Relaxed structures from a DFT study of As on Ga's site at the As core of the Frank partial of vacancy type in GaAs (F-43m)

They can include metastable forms and reference structures, such as a clean host or a free molecule. Learned potentials proposed many of the starting structures, and made any amorphous part.

The defect in the dipole's cell (As309Ga307, charge -2), relaxed in r2SCAN:
616
Lattice="21.3215 -21.2769 -1.8854 20.0624 21.2769 1.9412 0 0 16.0337" pbc="T T T"
Ga 10.264 -3.7 -0.053
Ga 26.403 -11.09 0.025
As 26.343 -8.611 0.04
Ga 28.56 -7.567 0.017
Ga 14.829 -7.414 0.049
Ga 7.858 -6.683 0.041
As 21.72 -5.316 0.05
As 28.509 -5.161 0.033
As 14.852 -4.986 0.042
Ga 24.023 -4.553 0.044
As 7.895 -4.226 0.029
Ga 30.55 -3.835 0.048
Ga 3.337 -3.015 0.023
As 24.094 -2.114 0.036
Ga 29.523 -1.665 0.04
Ga 26.35 -1.211 0.023
As 3.462 -0.546 0.027
As 19.114 -18.332 0.094
Ga 21.506 -17.583 0.095
As 21.62 -15.121 0.074
Ga 23.999 -14.367 0.059
Ga 16.966 -14.101 0.078
As 24.049 -11.895 0.054
As 17.031 -11.638 0.069
Ga 19.384 -10.955 0.066
Ga 12.441 -10.421 0.076
As 19.405 -8.503 0.06
As 12.457 -7.972 0.084
Ga 21.735 -7.766 0.055
As 33.122 -7.251 0.054
Ga 35.328 -6.151 0.066
Ga 17.193 -4.338 0.053
As 35.301 -3.651 0.06
Ga 37.658 -2.809 0.061
As 17.235 -1.915 0.066
Ga 19.549 -1.173 0.054
Ga 12.659 -0.823 0.055
As 37.719 -0.322 0.05
As 12.684 1.494 0.77
As 9.469 7.929 1.923
As 9.769 10.35 1.918
Ga 27.552 -14.428 1.976
As 27.595 -11.859 2.023
Ga 29.758 -10.534 2.027
As 29.781 -8.066 2.049
Ga 25.199 -7.788 2.044
As 25.167 -5.326 2.046
Ga 27.411 -4.355 2.039
As 4.482 -3.883 2.036
Ga 6.869 -3.235 2.046
As 27.711 -1.922 2.039
Ga 22.985 -1.254 2.044
Ga 16.063 -1.076 2.046
As 7.112 -0.754 2.048
As 34.069 -0.266 2.045
Ga 4.744 0.216 2.019
Ga 31.87 1.016 2.031
As 22.967 1.176 2.036
As 16.216 1.325 2.044
Ga 25.273 1.958 2.03
Ga 18.487 2.104 2.035
As 4.894 2.677 2.001
Ga 7.277 3.414 2.02
As 32.155 3.493 2.022
Ga 34.544 4.044 2.025
As 25.275 4.364 2.019
As 18.46 4.534 2.011
Ga 27.626 4.924 2.018
Ga 13.703 5.277 2.032
Ga 20.761 5.3 2.011
As 7.479 5.864 1.984
As 34.665 6.526 2.013
As 27.717 7.354 2.005
As 14.017 7.705 1.966
As 20.817 7.737 1.993
Ga 30.099 7.854 2.008
Ga 23.133 8.467 1.997
Ga 16.264 8.59 1.99
As 30.132 10.306 1.999
As 23.178 10.907 1.985
As 16.316 11.047 1.97
Ga 11.862 11.599 1.951
Ga 25.519 11.577 1.989
Ga 18.611 11.863 1.976
As 25.555 14.018 1.978
As 18.639 14.323 1.964
Ga 20.971 15.085 1.97
As 21.031 17.542 1.959
As 22.676 -18.421 2.107
Ga 17.948 -17.48 2.097
As 25.159 -15.181 2.069
As 18.086 -15.005 2.082
Ga 20.458 -14.281 2.078
As 20.526 -11.816 2.068
As 13.566 -11.343 2.07
Ga 22.88 -11.065 2.056
Ga 15.924 -10.727 2.073
As 22.88 -8.6 2.056
As 15.942 -8.278 2.069
As 8.962 -7.597 2.054
Ga 18.292 -7.63 2.065
Ga 11.313 -6.995 2.059
Ga 31.903 -6.692 2.069
As 18.301 -5.19 2.061
As 11.325 -4.519 2.058
Ga 20.617 -4.461 2.055
Ga 13.74 -4.175 2.062
As 31.883 -4.186 2.061
Ga 34.06 -2.882 2.061
As 20.677 -2.021 2.05
As 13.706 -1.788 2.068
Ga 38.957 0.469 2.056
As 11.267 4.773 2.07
As 12.652 1.537 3.281
As 10.79 7.053 3.821
Ga 14.965 2.158 3.945
Ga 12.789 8.421 3.929
As 19.967 20.874 3.95
Ga 26.376 -11.085 4.027
As 12.462 -7.956 4.041
Ga 3.34 -2.998 4.039
As 17.227 -1.9 4.041
Ga 29.518 -1.661 4.027
Ga 19.542 -1.165 4.04
As 3.473 -0.526 4.022
Ga 1.154 0.385 4.001
As 30.53 0.525 4.041
Ga 35.363 0.542 4.042
As 26.377 1.164 4.045
Ga 21.829 2.017 4.037
As 8.518 2.557 4.033
As 35.623 3.068 4.034
Ga 10.96 3.339 4.026
Ga 3.752 3.617 3.986
As 28.722 4.124 4.042
As 21.87 4.451 4.02
Ga 31.114 4.485 4.039
As 15.029 4.556 3.972
Ga 24.182 5.19 4.035
Ga 17.317 5.357 4.004
As 31.215 6.938 4.018
Ga 33.584 7.478 4.021
As 24.253 7.617 4.001
As 17.409 7.791 3.99
Ga 26.597 8.262 3.987
Ga 19.706 8.579 4.002
As 26.641 10.691 3.987
As 12.95 10.849 3.972
As 19.747 11.028 3.985
Ga 29.017 11.227 4
Ga 15.175 11.84 3.981
Ga 22.068 11.779 3.989
As 22.113 14.232 3.977
As 15.173 14.314 3.96
Ga 24.464 14.932 3.986
Ga 17.484 15.156 3.967
As 17.511 17.623 3.955
Ga 19.875 18.4 3.961
As 19.111 -18.336 4.106
Ga 21.501 -17.585 4.109
As 21.609 -15.122 4.089
Ga 23.98 -14.364 4.073
Ga 16.969 -14.106 4.086
As 24.033 -11.893 4.063
As 17.035 -11.643 4.076
Ga 19.391 -10.958 4.076
Ga 12.449 -10.407 4.059
As 26.333 -8.606 4.052
As 19.409 -8.504 4.069
Ga 21.739 -7.77 4.063
Ga 28.539 -7.541 4.057
Ga 14.831 -7.395 4.084
As 33.079 -7.372 4.075
Ga 7.864 -6.668 4.061
Ga 35.287 -6.215 4.074
As 21.723 -5.32 4.059
As 28.496 -5.142 4.055
As 14.847 -4.962 4.092
Ga 24.027 -4.56 4.055
Ga 17.19 -4.324 4.063
As 7.904 -4.205 4.066
Ga 30.545 -3.829 4.065
As 35.283 -3.692 4.062
Ga 37.641 -2.829 4.07
As 24.093 -2.119 4.053
Ga 26.348 -1.216 4.05
Ga 12.686 -0.761 4.074
As 37.71 -0.334 4.056
Ga 8.224 0.086 4.144
As 19.526 1.268 4.067
Ga 10.27 -3.662 4.161
As 10.342 -1.244 4.789
Ga 28.597 1.835 4.799
Ga 9.519 7.609 5.796
As 7.391 6.174 5.929
As 13.949 7.584 5.923
As 9.562 10.098 5.946
As 4.47 -3.88 6.044
Ga 4.665 0.326 6.025
Ga 31.929 0.893 6.042
As 22.918 1.167 6.041
Ga 25.195 1.922 6.036
Ga 18.337 2.124 6.046
As 4.952 2.807 5.997
As 32.153 3.429 6.03
Ga 7.385 3.607 5.996
Ga 34.53 4.035 6.037
As 25.309 4.349 6.024
As 18.439 4.549 6.027
Ga 13.831 5.124 6.01
Ga 27.646 5.061 6.023
Ga 20.751 5.29 6.022
As 34.666 6.518 6.028
As 27.703 7.455 6.012
As 20.836 7.731 6
Ga 30.103 7.875 6.015
Ga 16.213 8.532 5.981
Ga 23.149 8.472 6.005
As 30.142 10.322 6.007
As 23.188 10.91 5.994
As 16.301 11.002 5.981
Ga 11.698 11.417 5.958
Ga 25.532 11.564 5.999
Ga 18.6 11.846 5.989
As 25.565 14.013 5.992
As 18.632 14.311 5.973
Ga 20.968 15.084 5.978
As 21.033 17.543 5.968
As 22.693 -18.411 6.117
Ga 17.946 -17.479 6.106
As 25.157 -15.16 6.092
As 18.088 -15.003 6.095
Ga 20.459 -14.28 6.096
Ga 27.52 -14.328 6.06
As 20.53 -11.816 6.083
As 27.533 -11.807 6.073
As 13.558 -11.321 6.076
Ga 22.884 -11.064 6.077
Ga 15.926 -10.74 6.081
Ga 29.71 -10.546 6.066
As 22.88 -8.6 6.071
As 15.947 -8.298 6.076
As 29.775 -8.079 6.068
Ga 25.198 -7.794 6.066
As 8.984 -7.6 6.06
Ga 18.291 -7.63 6.073
Ga 11.368 -7.109 6.07
Ga 31.897 -6.706 6.077
As 25.168 -5.33 6.061
As 18.296 -5.191 6.067
As 11.412 -4.683 6.068
Ga 20.612 -4.465 6.062
Ga 27.408 -4.35 6.065
As 31.884 -4.195 6.069
Ga 13.741 -4.009 6.079
Ga 6.834 -3.194 6.06
Ga 34.072 -2.908 6.068
As 20.644 -2.026 6.056
As 27.726 -1.918 6.055
As 13.834 -1.56 6.094
Ga 22.958 -1.264 6.052
Ga 16.177 -1.011 6.055
As 6.912 -0.673 6.079
As 34.127 -0.302 6.054
Ga 38.959 0.462 6.064
As 15.997 1.393 6.064
As 12.034 3.471 6.244
As 10.371 -1.207 7.316
Ga 28.596 1.838 7.272
As 10.666 6.961 7.815
Ga 8.326 0.207 7.939
Ga 12.816 8.25 7.939
As 7.919 -4.201 8.039
Ga 10.278 -3.633 7.966
Ga 3.353 -2.97 8.043
Ga 26.343 -1.207 8.042
Ga 1.161 0.395 8.035
As 30.526 0.527 8.04
As 26.375 1.172 8.031
As 19.527 1.269 8.026
Ga 21.829 2.018 8.042
As 8.585 2.809 8.017
As 35.623 3.064 8.042
Ga 3.775 3.64 8.001
As 28.721 4.131 8.01
Ga 10.705 4.442 8.039
As 21.872 4.452 8.029
Ga 31.115 4.486 8.018
Ga 24.183 5.19 8.011
As 31.215 6.94 8.018
Ga 33.58 7.493 8.025
As 24.255 7.617 8.014
As 17.42 7.795 7.982
Ga 26.599 8.261 8.034
Ga 19.716 8.583 7.994
As 12.884 10.719 7.952
As 26.643 10.69 8.013
As 19.756 11.031 7.991
Ga 29.017 11.227 8.01
Ga 15.119 11.785 7.969
Ga 22.076 11.783 7.996
As 22.115 14.236 7.985
As 15.149 14.274 7.965
Ga 24.464 14.934 7.99
Ga 17.467 15.138 7.972
As 17.504 17.611 7.962
Ga 19.875 18.4 7.969
As 19.986 20.877 7.961
As 19.116 -18.333 8.111
Ga 21.509 -17.579 8.116
As 21.623 -15.117 8.106
Ga 24.001 -14.356 8.114
Ga 16.968 -14.102 8.097
As 24.031 -11.889 8.098
As 17.038 -11.64 8.088
Ga 26.371 -11.078 8.112
Ga 19.392 -10.955 8.087
Ga 12.444 -10.415 8.091
As 26.332 -8.603 8.083
As 19.409 -8.502 8.078
As 12.461 -7.963 8.098
Ga 21.738 -7.768 8.077
Ga 28.547 -7.559 8.087
Ga 14.828 -7.395 8.067
As 33.08 -7.402 8.07
Ga 7.873 -6.665 8.056
Ga 35.281 -6.23 8.082
As 21.72 -5.318 8.067
As 28.5 -5.155 8.072
As 14.848 -4.961 8.058
Ga 24.024 -4.559 8.065
Ga 17.19 -4.317 8.069
Ga 30.543 -3.833 8.072
As 35.282 -3.703 8.076
Ga 37.639 -2.835 8.078
As 24.09 -2.117 8.054
As 17.22 -1.892 8.081
Ga 29.518 -1.662 8.058
Ga 19.538 -1.164 8.07
Ga 12.684 -0.585 8.067
As 3.493 -0.487 8.053
As 37.708 -0.339 8.069
Ga 35.362 0.539 8.065
As 15.06 4.556 8.061
Ga 17.34 5.363 8.053
Ga 14.911 2.152 8.175
As 12.558 1.755 8.814
Ga 9.475 7.603 9.822
As 4.504 -3.862 10.042
Ga 6.89 -3.198 10.036
As 7.166 -0.693 10.011
Ga 4.812 0.296 10.03
Ga 31.871 1.015 10.048
As 22.963 1.179 10.048
Ga 25.27 1.962 10.045
As 4.968 2.795 10.02
As 32.155 3.493 10.038
Ga 7.378 3.576 10.01
Ga 34.543 4.044 10.041
As 25.273 4.367 10.034
Ga 27.624 4.925 10.033
Ga 20.773 5.303 10.039
As 7.39 6.155 9.966
As 34.667 6.526 10.03
As 27.719 7.355 10.022
As 14.058 7.701 9.958
As 20.825 7.741 10.01
Ga 30.102 7.855 10.024
Ga 23.141 8.472 10.014
Ga 16.309 8.604 9.981
As 9.548 10.074 9.962
As 30.136 10.307 10.014
As 23.192 10.913 10.001
As 16.313 11.048 9.977
Ga 11.703 11.375 9.955
Ga 25.531 11.586 10.006
Ga 18.615 11.871 9.987
As 25.57 14.029 9.994
As 18.643 14.329 9.978
Ga 20.98 15.1 9.985
As 21.045 17.559 9.977
As 22.695 -18.413 10.121
Ga 17.947 -17.48 10.111
As 25.201 -15.172 10.121
As 18.087 -15.006 10.101
Ga 27.593 -14.353 10.13
Ga 20.459 -14.281 10.107
As 20.526 -11.817 10.096
As 27.598 -11.83 10.119
As 13.568 -11.343 10.083
Ga 22.878 -11.063 10.104
Ga 15.925 -10.725 10.087
As 22.877 -8.599 10.085
As 15.943 -8.276 10.079
As 29.801 -8.128 10.075
Ga 25.196 -7.791 10.091
As 8.969 -7.595 10.064
Ga 18.291 -7.625 10.079
Ga 11.318 -6.985 10.07
Ga 31.897 -6.721 10.073
As 25.164 -5.327 10.074
As 18.299 -5.185 10.072
As 11.328 -4.504 10.066
Ga 20.616 -4.458 10.07
Ga 27.403 -4.344 10.069
As 31.889 -4.208 10.065
Ga 13.734 -4.117 10.063
Ga 34.057 -2.894 10.07
As 20.673 -2.017 10.063
As 27.704 -1.913 10.058
As 13.685 -1.72 10.055
Ga 22.981 -1.251 10.059
Ga 16.055 -1.053 10.075
As 34.066 -0.273 10.06
Ga 38.954 0.467 10.068
As 16.212 1.346 10.065
Ga 18.486 2.108 10.055
As 18.474 4.538 10.053
Ga 13.947 5.3 10.09
Ga 29.834 -10.616 10.196
As 11.531 4.793 10.445
As 12.725 1.488 11.378
As 10.838 6.881 11.698
As 12.462 -7.961 12.049
Ga 3.349 -2.988 12.036
Ga 29.52 -1.664 12.029
As 3.487 -0.511 11.998
Ga 1.163 0.393 12.008
Ga 15.004 2.158 12.004
As 8.538 2.531 12.019
As 35.622 3.068 12.049
Ga 3.778 3.627 12.025
As 21.88 4.452 12.045
As 31.215 6.938 12.034
Ga 33.583 7.478 12.036
As 24.255 7.619 12.02
As 17.407 7.798 12.01
Ga 12.866 8.339 11.954
Ga 26.599 8.263 12.005
Ga 19.709 8.584 12.015
As 26.646 10.693 12.004
As 12.893 10.784 11.977
As 19.754 11.034 11.993
Ga 29.023 11.228 12.014
Ga 15.133 11.801 11.977
Ga 22.076 11.787 12
As 22.124 14.243 11.99
As 15.159 14.283 11.971
Ga 24.476 14.946 11.997
Ga 17.473 15.143 11.979
As 17.506 17.613 11.969
Ga 19.872 18.401 11.975
As 19.966 20.877 11.964
As 19.115 -18.331 12.117
Ga 21.507 -17.585 12.124
As 21.624 -15.123 12.11
Ga 24.004 -14.369 12.122
Ga 16.964 -14.107 12.101
As 24.044 -11.898 12.107
As 17.03 -11.644 12.091
Ga 26.398 -11.106 12.129
Ga 19.383 -10.956 12.095
Ga 12.45 -10.41 12.071
As 26.345 -8.618 12.09
As 19.404 -8.503 12.084
Ga 21.733 -7.766 12.085
Ga 28.556 -7.555 12.069
Ga 14.828 -7.392 12.087
As 33.099 -7.355 12.071
Ga 7.861 -6.678 12.067
Ga 35.297 -6.204 12.085
As 21.718 -5.316 12.076
As 28.502 -5.152 12.066
As 14.846 -4.957 12.082
Ga 24.021 -4.553 12.073
Ga 17.191 -4.326 12.077
As 7.898 -4.215 12.059
Ga 30.548 -3.833 12.064
As 35.289 -3.685 12.073
Ga 37.645 -2.824 12.083
As 24.09 -2.113 12.068
As 17.228 -1.902 12.055
Ga 19.544 -1.166 12.058
Ga 26.346 -1.21 12.069
Ga 12.668 -0.804 12.115
As 37.711 -0.33 12.071
Ga 8.226 0.049 12.139
As 30.531 0.524 12.057
Ga 35.362 0.542 12.054
As 26.376 1.169 12.061
As 19.535 1.266 12.081
Ga 21.836 2.018 12.054
Ga 11.004 3.074 12.117
As 28.723 4.124 12.057
Ga 31.115 4.485 12.054
As 15.057 4.555 12.105
Ga 24.19 5.192 12.055
Ga 17.348 5.363 12.059
Ga 10.265 -3.692 12.172
As 10.331 -1.282 12.816
Ga 28.597 1.835 12.815
As 9.814 9.833 13.934
Ga 29.887 -10.627 13.962
As 4.45 -3.905 14.048
As 6.878 -0.75 14.047
Ga 4.633 0.264 14.041
As 4.94 2.726 14.024
Ga 7.372 3.429 14.042
As 32.152 3.429 14.047
As 25.316 4.349 14.043
Ga 27.651 5.06 14.04
Ga 20.764 5.292 14.049
As 7.448 5.928 13.997
Ga 9.934 6.331 14.021
As 34.662 6.517 14.043
As 27.704 7.454 14.029
As 13.955 7.661 14.012
As 20.828 7.732 14.02
Ga 30.103 7.875 14.032
Ga 23.143 8.471 14.022
Ga 16.23 8.564 14.007
As 30.141 10.322 14.023
As 23.183 10.909 14.008
As 16.305 11.027 13.984
Ga 11.653 11.443 13.968
Ga 25.529 11.56 14.012
Ga 18.605 11.856 13.991
As 25.562 14.008 14.003
As 18.638 14.32 13.985
Ga 20.974 15.09 13.989
As 21.041 17.55 13.978
As 22.689 -18.423 14.128
Ga 17.947 -17.48 14.12
As 25.214 -15.193 14.107
As 18.084 -15.004 14.108
Ga 20.455 -14.281 14.107
As 27.661 -11.892 14.098
As 20.523 -11.816 14.099
As 13.554 -11.322 14.092
Ga 22.874 -11.062 14.097
Ga 15.92 -10.741 14.093
As 22.878 -8.596 14.086
As 15.943 -8.298 14.083
As 29.813 -8.129 14.052
Ga 25.197 -7.782 14.079
As 8.975 -7.606 14.074
Ga 18.287 -7.634 14.088
Ga 11.364 -7.135 14.082
Ga 31.899 -6.697 14.064
As 25.167 -5.321 14.075
As 18.295 -5.196 14.08
As 11.411 -4.716 14.078
Ga 20.61 -4.465 14.079
Ga 27.411 -4.348 14.069
As 31.886 -4.184 14.072
Ga 13.746 -4.061 14.086
Ga 6.816 -3.25 14.058
Ga 34.075 -2.899 14.077
As 20.648 -2.028 14.071
As 27.731 -1.918 14.064
As 13.848 -1.621 14.097
Ga 22.961 -1.261 14.069
Ga 16.189 -1.041 14.082
As 34.129 -0.296 14.068
Ga 38.966 0.469 14.073
Ga 31.93 0.894 14.057
As 22.922 1.167 14.058
As 16.036 1.366 14.09
Ga 25.2 1.923 14.054
Ga 18.37 2.118 14.069
Ga 34.529 4.034 14.052
As 18.455 4.544 14.068
Ga 13.784 5.225 14.088
Ga 27.647 -14.468 14.181
As 11.462 4.283 14.156
As 10.325 -1.289 15.34
Ga 28.597 1.837 15.288
Ga 8.207 0.025 15.974
Ga 1.154 0.384 16.048
As 26.379 1.169 16.049
As 19.541 1.259 16.049
Ga 3.773 3.605 16.026
As 28.723 4.13 16.028
As 21.883 4.449 16.049
Ga 31.116 4.486 16.035
Ga 24.191 5.189 16.03
As 31.213 6.94 16.035
Ga 33.578 7.493 16.041
As 24.251 7.616 16.03
As 17.395 7.794 16.015
Ga 26.595 8.259 16.05
Ga 12.825 8.473 16.016
Ga 19.697 8.575 16.015
As 26.637 10.687 16.03
As 12.955 10.893 15.956
As 19.74 11.024 16.003
Ga 29.011 11.222 16.026
Ga 22.061 11.772 16.01
Ga 15.182 11.854 15.989
As 22.102 14.223 15.999
As 15.181 14.328 15.981
Ga 24.45 14.914 16
Ga 17.491 15.165 15.987
As 17.518 17.632 15.977
Ga 19.885 18.408 15.981
As 19.993 20.882 15.968
As 30.528 0.526 16.056
Ga 35.365 0.541 16.081
Ga 21.84 2.015 16.062
As 8.507 2.484 16.067
As 35.623 3.066 16.057
As 14.984 4.565 16.096
Ga 17.292 5.36 16.058
Ga 14.986 2.168 16.171
As 10.919 6.995 16.188
Ga 10.942 3.195 16.28
